(100)-oriented tetragonal Ni2HfSi2 surface (P4/nmm, #129), 3.7 Å film; vdW-DF2 (remark: doubtful: it includes the strain energy of another functional's geometry); surface formation energy: 1.33 J/m^2